Calculated properties

Crystal & Method & Work of interfacial separation [J/m^2] & Smallest cross-interface atomic separation [Å] & Contact potential [eV] \\
\hline
film of BaAg5 (0001) on Zr (0001) & r²SCAN+rVV10 & 2.62 & 2.77 & -0.248 \\